First-principles data

F-adsorbed Au(100) (θ = 5.9 F/nm², initially adsorbate-free surface), periodic surface cell, 1.34 nm² in area / r2SCAN+rVV10 (remark: from a provisional projection) / mean F-Au ICOHP (added F bonded to 2 Au): -1.42 eV / mean F-Au bond order ICOBI (added F bonded to 2 Au): 0.19